Computed values

LDA run on Ga3AlPBi3 (space group Amm2, No. 38) finished: volume = 27.7 Å³ per atom